Computed values

Crystal  Symmetry  System  Theory  Result
HfZr2Ni4Ge4  Immm  -  vdW-DF2  density of electronic states g(E) within roughly 0.4 eV on either side of the Fermi level 0.445 states/eV per atom
NpSi3  P4/mmm  +2.4% biaxial strain in the (001) plane  PBEsol  density of electronic states g(E) within roughly 0.4 eV on either side of the Fermi level 1.156 states/eV per atom; max. atomic spin moment m_s 2.561 Bohr magnetons; strain energy 14.92 meV atom⁻¹; avg. in-plane stress (+ = tension) 6.047 GPa